Calculated properties

r2SCAN on r2SCAN+rVV10 geometries predicts that the adsorbed product of the step H2 → H* + H* (H2 dissociates at a bond to H) on clean TiN(100) (adsorbed at a surface density of 0.86 × 10¹⁴ per cm²) (remark: the product may have lower forms) has a work function Φ of the adsorbate/substrate system of 3.68 eV. r2SCAN on r2SCAN+rVV10 geometries gives intact adsorbed SiH3(NMe2) on bare NiSi(010), in the setting Pnma, whose b is the shortest axis (coverage 0.89 per nm²) (remark: the thin slab distorts; the surface is metastable, as it has a lower form) a work function Φ of the adsorbate/substrate system of 3.75 eV. r2SCAN on r2SCAN+rVV10 geometries gives intact adsorbed trisilylamine on bare Co(0001) (coverage 1.19 per nm²) (remark: at best metastable, as a reacted form is lower) a work function Φ of the adsorbate/substrate system of 4.42 eV. r2SCAN on r2SCAN+rVV10 geometries predicts that intact adsorbed HfCp2Cl2 on O(2×1)/Mo(110) with threefold-hollow adsorption at θ_O = 0.5 (adsorbed at a surface density of 0.89 × 10¹⁴ per cm²) has a work function Φ of the adsorbate/substrate system of 3.49 eV. r2SCAN on r2SCAN+rVV10 geometries gives the adsorbed product of the step TiCl4 → TiCl3* + Cl* on bare Pt(111) (coverage 0.94 per nm²) (remark: the program warned about the relaxation's electronic state; the product may have lower forms) a work function Φ of the adsorbate/substrate system of 5.68 eV. r2SCAN on r2SCAN+rVV10 geometries gives intact adsorbed NbCl5 on Ru(0001)-p(2×2)-O (θ = 1/4, hcp sites) (adsorbed at a surface density of 0.99 × 10¹⁴ per cm²) a work function Φ of the adsorbate/substrate system of 5.85 eV.